We ran DFT (r2SCAN) on Zr2Te (zirconium telluride) (P4/nmm) and found that its rigidity modulus is 32 GPa and its Young's modulus (Y) is 76 GPa.
When PbI2 (lead iodide) (Ibam) is calculated with HSE06+D3, the magnetic moment per atom is 0.00 Bohr magnetons per atom.
When Bi3Mg2Br4 (P3) (no spin) is calculated with r²SCAN+rVV10, the calculated Eg is 0.19 eV.
We ran DFT (r2SCAN) on Mg2CdS3 (Cmc21) and found that its cell volume per atom is 23.5 Å³ per atom.
We ran DFT (r2SCAN) on Y2NiSi3 (yttrium nickel silicide) (Fmmm) and found that its bulk elastic modulus is 112 GPa.
We ran DFT (r2SCAN) on a (11-20)-oriented intermetallic Fe4Co3 surface (R-3m) and found that its work function Φ is 4.88 eV.
We ran DFT (r2SCAN) on the (10-12) surface of NaTaSe2 (P63/mmc) and found that its surface formation energy is 0.63 J/m^2.
When MgCdBe2Te4 (magnesium cadmium beryllium telluride) (Pc) is calculated with DFT (r2SCAN), the mass density is 4.93 g/cm^3, the energy relative to competing phases is 30 meV per atom and the cohesive energy (E_coh) is 3.04 eV/atom.